DFT results

Mn2VSi in #123 by vdW-DF2 => total magnetic moment per atom 0.2 μ_B/atom